Calculated properties

trigonal BaMg₅Sb₄ (barium magnesium antimonide) [P-3m1] | r²SCAN+rVV10 | Ba phonon band center 84 cm^-1 | Mg phonon band center 197 cm^-1 | Sb phonon band center 101 cm^-1